formula, system, functional, remark, result
amorphous gallium-zinc oxide (5:1 Ga:Zn), "Ga atom (bonded to 4 O; 3.31 Å from the defect) at an O vacancy holding two H (charge 0; as two H on metals; the missing O was bonded to 2 Ga and 1 Zn; nearest metals Ga at 1.7 Å, Ga at 1.9 Å, Zn at 2.0 Å, Ga at 3.0 Å and Ga at 3.2 Å)", LAK on r²SCAN geometries, such values missed their lab check; a learned potential made the glass, ⁷¹Ga quadrupole coupling constant (C_Q) -13.4 MHz
amorphous In-Ga-Zn-O (In:Ga:Zn = 2:3:1), "Ga atom (with a share of the trapped electrons; neighbours O at 1.88, 1.91 and 1.96 Å; nearest metal In at 2.65 Å; 3.05 Å from the defect) at interstitial H (charge -1; as a hydroxyl; nearest metals Ga at 2.4 Å, Zn at 2.6 Å, In at 2.8 Å, Ga at 3.0 Å and Ga at 3.1 Å)", LAK on r²SCAN geometries, "such values missed their lab check; a learned potential made the glass; metals trap two of the electrons, and in HSE06 such forms are almost never as stable as charge +1; includes a lasting rearrangement of the glass; the sign means little, as η is near 1", ⁷¹Ga quadrupole coupling constant (C_Q) -29.6 MHz; electric field gradient asymmetry parameter 0.88
amorphous Ga2O3, "Ga atom (with a share of the trapped electrons; neighbours O at 1.83, 1.89 and 1.95 Å; nearest metal Ga at 2.52 Å; 1.42 Å from the defect) at an O vacancy (charge 0; the missing O was bonded to 3 Ga; nearest metals Ga at 1.4 Å, Ga at 1.8 Å, Ga at 2.2 Å, Ga at 2.8 Å and Ga at 3.0 Å)", r2SCAN meta-GGA, such values missed their lab check; a learned potential made the glass, ⁷¹Ga quadrupole coupling constant (C_Q) 19.2 MHz; electric field gradient asymmetry parameter 0.57
amorphous Ga-Zn oxide (Ga:Zn = 2:1), "Ga atom (bonded to 4 O; 4.00 Å from the defect) at an O vacancy holding one H (charge +1; as H on metal; the missing O was bonded to 2 Ga and 2 Zn; nearest metals Ga at 2.2 Å, Zn at 2.4 Å, Ga at 2.4 Å, Zn at 2.6 Å and Ga at 3.5 Å)", HSE06 on r²SCAN geometries, such values missed their lab check; a learned potential made the glass, ⁷¹Ga quadrupole coupling constant (C_Q) -15.8 MHz
amorphous indium-gallium oxide (1:2 In:Ga), "Ga atom (bonded to 5 O; to 4 O without the defect; 2.67 Å from the defect) at interstitial H (charge +1; as a hydroxyl; nearest metals Ga at 2.2 Å, Ga at 2.4 Å, Ga at 2.7 Å, Ga at 2.7 Å and Ga at 2.8 Å)", r2SCAN meta-GGA, such values missed their lab check; a learned potential made the glass; includes a lasting rearrangement of the glass, ⁷¹Ga quadrupole coupling constant (C_Q) 25.2 MHz; electric field gradient asymmetry parameter 0.38
amorphous In-Ga-Zn-O (In:Ga:Zn = 1:4:1), "Ga atom (bonded to 4 O at 1.82 to 1.89 Å) (the lower in coupling of 2 such), defect-free quenched configuration #3", r²SCAN with semicore states, such values missed their lab check; a learned potential made the glass, ⁷¹Ga quadrupole coupling constant (C_Q) -19.5 MHz
amorphous indium-gallium oxide (1:5 In:Ga), "Ga atom (bonded to 5 O; to 4 O without the defect; 3.87 Å from the defect) at an O vacancy (charge 0; the missing O was bonded to 3 Ga; nearest metals Ga at 1.9 Å, Ga at 2.2 Å, Ga at 2.4 Å, Ga at 2.6 Å and Ga at 3.9 Å)", r2SCAN meta-GGA, such values missed their lab check; a learned potential made the glass, ⁷¹Ga quadrupole coupling constant (C_Q) 14.3 MHz; electric field gradient asymmetry parameter 0.58
amorphous gallium-zinc oxide (1:1 Ga:Zn), "Ga atom (bonded to 4 O at 1.81 to 1.87 Å), defect-free quenched configuration #6", LAK on r²SCAN geometries, such values missed their lab check; a learned potential made the glass, ⁷¹Ga quadrupole coupling constant (C_Q) 13.4 MHz